Computed values

DFT (PBEsol) gives Ni3Cu in Imm2 an a-axis lattice constant of 2.456 Å, a b-axis length of 8.079 Å, a lattice parameter c of 4.278 Å, a mass density of 9.377 g cm⁻³, a mean NN distance of 2.452 Å and an average nearest-neighbor distance around Ni (CN = 12) of 2.466 Å.
PET-OMAD-S (machine-learned potential) predicts that Ti2HfTaC2N2 in Cm (1 + 1 superlattice) has an E_f of -1.38 eV per atom.
PET-OMat-S (machine-learned potential) predicts that monoclinic tantalum molybdenum tungsten nitride (Ta2MoWN2) in No. 11 ((2,2) superlattice) has a G_VRH of 158.6 GPa, a modulus of elasticity (Hill average) of 406.3 GPa, a Hill-averaged Poisson ratio of 0.281, a longitudinal wave speed cL in a polycrystal of 5.947 km s⁻¹, a S-wave velocity of the polycrystalline material of 3.284 km s⁻¹ and a Debye temperature derived from elastic moduli of 468.2 K.
PBEsol+DMFT predicts that tetragonal MoRh2Ga intermetallic in No. 139 has a largest persistent d-electron local moment in the paramagnet of 0.429 Bohr magnetons, a largest equal-time local magnetic moment of any d shell of 1.812 Bohr magnetons and a quasiparticle mass renormalization of 1.292.
PET-OMat-S (machine-learned potential) gives tetragonal Sc4FeCo intermetallic in No. 97 a mean atomic volume of 18.7 A^3/atom.
DFT (PBEsol) gives monoclinic copper platinum cobalt oxide (CuPtCo2O4) in No. 13 ((2,2) superlattice) a calculated electronic band gap of 0.00 eV.
PET-OMat-S (machine-learned potential) gives tetragonal LaAg2AlIn intermetallic in No. 123 ((2,2) superlattice) a B0 of 66 GPa.
DFT (r2SCAN) predicts that ZrCuSiAs-type LaZnAsO in P4/nmm has a mean atomic volume of 19.0 A^3/atom.
OFR2 predicts that cubic TiIrRhZn intermetallic in No. 216 has a calculated electronic band gap of 0.00 eV.
DFT (r2SCAN) gives tetragonal CoNiAu2Cu2In2 in No. 115 ((1,1) superlattice) (remark: not the ground state) an E_f of -0.02 eV per atom.
PET-OMAD-S (machine-learned potential) gives monoclinic Sc3BiSbTe in No. 13 ((2,2) superlattice) an E_f of -1.00 eV per atom.
DFT (LDA) predicts that triclinic Cd3Hg3S4Se2 in No. 1 ((1,1) superlattice) has a calculated electronic band gap of 0.00 eV.
DFT (r2SCAN) gives tetragonal Os4Ga intermetallic in No. 87 a mean atomic volume of 14.1 A^3/atom.
RPA@PBEsol gives cubic iron gallium germanide (Fe2GaGe) in No. 225 (remark: doubtful: it includes the strain energy of another functional's geometry) an E_f of -0.01 eV per atom.
DFT (PBEsol) gives orthorhombic VWBC in No. 31 ((1,1) superlattice) a near-Fermi-level density of states (DOS, window half-width ≈ 0.4 eV) of 0.352 states/eV per atom.
DFT (r2SCAN) gives trigonal potassium scandium indium oxide (K2ScInO4) in No. 164 ((1,1) superlattice) a strong-absorption edge at α = 10 × 10⁴ cm⁻¹ of 4.885 eV, a reflectance at 589 nm of 10.51 %, an optical constant n at 589 nm of 1.960, an absorption index k at 589 nm of 0.000, an optical constant n at 193 nm of 2.057 and an absorption index k at 193 nm of 0.527.
DFT (r2SCAN) predicts that orthorhombic ordered Mg2.5Cd2.5Y in No. 51 ((2,2) superlattice) has an E_f of -0.16 eV per atom.
WC predicts that SnSiO4 in Cmmm (remark: doubtful: it includes the strain energy of another functional's geometry) has an E_f of -2.11 eV per atom.
hybrid DFT (HSE06) gives rhombohedral gallium bismuth aluminum oxide (GaBiAl2O6) in No. 146 ((1,1) superlattice) a mean atomic volume of 10.1 A^3/atom.
HISS predicts that cubic WCo4Pt intermetallic in No. 216 has a calculated electronic band gap of 0.00 eV.
hybrid DFT (HSE06) gives tetragonal ordered Ta0.5Nb0.5Al3 in No. 129 ((2,2) superlattice) an E_f of -0.46 eV per atom.
hybrid DFT (HSE06) gives tetragonal Fe4Pt6CoNi intermetallic in No. 123 ((2,2) superlattice) a near-Fermi-level density of states (DOS, window half-width ≈ 0.4 eV) of 0.424 states/eV per atom, a spin polarisation in the vicinity of the Fermi level of -49.15 % and a largest local spin magnetic moment μ_spin of 3.496 Bohr magnetons.
HSE06+BSE predicts that monoclinic scandium aluminum gallium nitride (Sc2AlGaN4) in No. 6 ((2,2) superlattice) has a reflectance at 589 nm of 18.49 % and an optical constant n at 589 nm of 2.509.
DFT (r2SCAN) gives Sc2Hf4AsP in C2/m (2 + 2 superlattice) a near-Fermi-level density of states (DOS, window half-width ≈ 0.4 eV) of 0.742 states/eV per atom.